First-principles data

clean Cu(111) surface, surface Cu atom (bonded to 9 Cu, and to P of the adsorbate; 0.1 Å above the adsorbate-free surface's top heavy atom) beside intact adsorbed PMe3, surface coverage 1.14 nm⁻² / r2SCAN on r2SCAN+rVV10 geometries / Q_Bader of Cu (ground state) 0.01 e / Bader charge on Cu in the core-hole state, including the charge of the hole 0.51 e